First-principles data

* trigonal Hg3 S1 Se5 Zn3 (P3m1), ε_biax = +1.2% in the (0001) plane: DFT-r2SCAN lattice constant a 4.188 angstrom, c lattice constant 20.47 angstrom, ρ 6.541 g/cc, mean nearest-neighbour distance 2.520 angstrom, shortest bond length from Zn to its first coordination sphere 2.457 angstrom, longest Zn bond length in the first coordination shell 2.530 angstrom
* monoclinic C6 N6 O3 (P2_1), ε_biax = +1.5% in the (001) plane: r2SCAN+D3(BJ) (remark: doubtful) harmonic average of the effective mass of holes over crystal directions 5.436 m0
* monoclinic La1 O7 Si2 Y1 (C2/m), ordered, space group C2, 67% unlike pairs: DFT-r2SCAN (remark: doubtful) harmonic average of the effective mass of holes over crystal directions 2.529 m0
* Cr2CoGe (F-43m): DFT-r2SCAN (remark: doubtful) formation enthalpy -0.03 eV atom⁻¹
* HfTiV2N4 (Pmm2), -1.6% uniaxial strain along [001]: PET-OMat-S (machine-learned potential) cell volume per atom 9.8 Å3/atom
* monoclinic Al1 Ga2 Mn6 (C2/m): DFT-PBEsol (remark: doubtful) electronic density of states near the Fermi level (within about 0.2 eV) 1.041 states/eV per atom, degree of spin polarisation around EF 14.46 %, maximum site-projected spin moment 0.892 μB
* Cd3Mg2STe4 (Cm): PET-OMAD-S (machine-learned potential) cell volume per atom 31.6 Å3/atom
* orthorhombic Al3 Ga1 Mn1 (Imma), spin-unpolarized: DFT-PBEsol lattice constant a 4.876 angstrom, lattice constant b 9.642 angstrom, c lattice constant 6.432 angstrom, ρ 4.516 g/cc, mean nearest-neighbour distance 2.433 angstrom
* IrMn3Ag2 (Pm), -1% biaxial strain in the (001) plane: DFT-HSE06 (remark: doubtful) cell volume per atom 16.2 Å3/atom
* Mo1 O6 W1, 2D sheet, biaxial strain ε∥ = +0.8%: LDA+SOC (remark: doubtful) VBM depth below vacuum 8.51 eV
* hexagonal Cl2 Hg1 N1 O3 Tl1 (P6_3/mmc): DFT-HSE06 calculated E_gap 4.56 eV
* Cu6GeO8 (Fm-3m), at 6 GPa: revTPSS electronic density of states near the Fermi level (within about 0.4 eV) 0.413 states/eV per atom